Simulation summary

- Cu3VO4 [P-1]: r²SCAN+U magnetic moment per atom 0.0 μB/atom
- Ba2SnSe3F2 [Pnma]: r²SCAN+rVV10 magnetic moment per atom 0.0 μB/atom
- Ca3AuV12O32 [P1]: HSE06 (remark: the magnetic order is undecided) magnetic moment per atom 0.1 μB/atom
- hollandite TiO2: HSE06 magnetic moment per atom 0.0 μB/atom
- Sc2Sn3Br12 [P21/m]: r²SCAN+rVV10 magnetic moment per atom 0.0 μB/atom
- Eu3PtCl3 [I4132]: r²SCAN+rVV10 magnetic moment per atom 3.1 μB/atom
- ordered Ti2W0.5Mo0.5Bi [P4/mmm]: r2SCAN magnetic moment per atom 0.0 μB/atom
- Sc9Pt10 [I4/m]: r2SCAN magnetic moment per atom 0.0 μB/atom
- ordered Cs0.5Rb0.5SnI3 [Pmc21]: r²SCAN+rVV10 magnetic moment per atom 0.0 μB/atom
- Pt3PbSb2 [Cmcm]: r2SCAN magnetic moment per atom 0.0 μB/atom
- Li2In2GeSe6 [Cc]: r²SCAN+rVV10 magnetic moment per atom 0.0 μB/atom
- PrVO4 [I41/amd]: r2SCAN (remark: 4f moments left out) magnetic moment per atom 0.0 μB/atom
- La6AuTe5 [P-3m1]: r²SCAN+D4 magnetic moment per atom 0.0 μB/atom
- CsIn4As3S2 [P-4m2]: r²SCAN+rVV10 magnetic moment per atom 0.0 μB/atom
- Zn15PtSn8O32 [C2/m]: r²SCANh magnetic moment per atom 0.0 μB/atom
- CuAlO2 [P41212]: HSE06 magnetic moment per atom 0.0 μB/atom
- Ti(CO3)2 [P-3]: r2SCAN magnetic moment per atom 0.0 μB/atom
- TlNb3O8 [Immm]: r2SCAN magnetic moment per atom 0.0 μB/atom
- Hf5Ru6Ga2 [I4/mmm]: r2SCAN magnetic moment per atom 0.0 μB/atom
- K4AgAsSe [R3m]: r²SCAN+rVV10 magnetic moment per atom 0.0 μB/atom
- Lu7SnW11SbO48 [P1]: r2SCAN magnetic moment per atom 0.0 μB/atom
- ZnF2 [Fm-3m]: r2SCAN magnetic moment per atom 0.0 μB/atom
- Ni5Pt3 [P3m1]: PBEsol magnetic moment per atom 0.5 μB/atom
- Cr2FeC6Sb2Te2 [P-3m1]: r2SCAN (remark: the magnetic order is undecided) magnetic moment per atom 0.7 μB/atom